Computed values

MACE-MPA-0 (machine-learned potential) predicts that VAlB4 [Pmmm] has a lowest optical phonon at the zone centre (negative if imaginary) of 158.6 cm⁻¹.
LDA predicts that rhombohedral bismuth trisulfide (Bi2S3) [R-3m, no. 166] has a lowest optical phonon at the zone centre (negative if imaginary) of 49.88 cm⁻¹.
PET-OMat-S (machine-learned potential) gives trigonal CuInSn [P3m1, no. 156] a lowest optical phonon at the zone centre (negative if imaginary) of 55.59 cm⁻¹.
PET-MAD-S 1.6 (machine-learned potential) predicts that hexagonal NaMgP [P63mc, no. 186] has a lowest optical phonon at the zone centre (negative if imaginary) of 67.35 cm⁻¹.
PET-OMat-S (machine-learned potential) predicts that tetragonal ordered Na0.5Rb0.5SnI3 [P4/mmm, no. 123] has a lowest optical phonon at the zone centre (negative if imaginary) of -75.64 cm⁻¹.
PBE predicts that tetragonal LaGe2TaO8 [I-4m2, no. 119] (on the lattice of LaSi2TaO8) has a lowest optical phonon at the zone centre (negative if imaginary) of -85.72 cm⁻¹, a mean electronic relative permittivity of 4.447, a long-wavelength refractive index (mean over directions) of 2.109 and a birefringence (extraordinary less ordinary index) of 0.096.
Stillinger-Weber (force field) gives rhombohedral ordered Hg0.5Zn0.5Se0.5Te0.5 [R3m, no. 160] (-1% biaxial strain in the (10-10) plane) a lowest optical phonon at the zone centre (negative if imaginary) of 57.23 cm⁻¹.
GFN1-xTB (tight binding) predicts that tetragonal RuCo2NiSi8 [P4/mmm, no. 123] (remark: doubtful: it relaxed to a cell whose proportions differ from the given one's by over 8%) has a lowest optical phonon at the zone centre (negative if imaginary) of 26.13 cm⁻¹.